According to r²SCAN+rVV10, Sb4As3Te (space group Pm) has a crystal density of 6.40 g/cm3, a decomposition energy ΔE_d (compound minus competing phases) of 70 meV/atom, a cohesive energy of the solid of 2.81 eV/atom and a DOS(E_F) of 0.42 per eV per atom.
Experimentally, Cu3AsS4 (Pmn21) has a density of 4.4 g/cm³ (enargite, X-ray cell). According to r2SCAN, Cu3AsS4 (space group Pmn21) has a crystal density of 4.52 g/cm3, a decomposition energy ΔE_d (compound minus competing phases) of 24 meV/atom and a cohesive energy of the solid of 3.58 eV/atom.